DFT results

compound & symmetry & functional & mean first-shell distance at the O site [Å] \\
\hline
Bi4As2Se3O & Cm & r2SCAN meta-GGA & 2.080 \\